Calculated properties

Q: What does HSE06@PBE give for cubic ZnSe?
A: The calculated Eg is 2.4 eV.
Experiment gives it a band gap of 2.67 eV (cubic, 300 K).

Task: estimate the DFT-PBEsol result for Sn2Li2O5 in Ccc2 (+0.5% strain applied along the [010] axis).
Answer: calculated Eg 1.9 eV

Task: estimate the DFT-r2SCAN result for Heusler ZnNi2Ge.
Answer: calculated Eg 0.0 eV

Q: What does PW91 give for CsCl-type CsBr?
A: The calculated Eg is 4.3 eV.
When it is measured, the band gap is 7.3 eV.

Q: What does DFT-PBEsol give for AlGa5P4As2 in P3m1 (-0.8% strain applied along the [11-20] axis)?
A: The calculated Eg is 0.3 eV.

Task: estimate the HSE06@PBE result for Si2CO6 in C2 (+1% strain applied along the [010] axis).
Answer: calculated Eg 8.0 eV

Task: estimate the PBE0@PBE result for tetragonal ZrO2.
Answer: calculated Eg 6.8 eV
In the lab, it shows a band gap of 5.8 eV (tetragonal).

Task: estimate the vdW-DF result for Hf2CSi in Pmmn.
Answer: calculated Eg 0.0 eV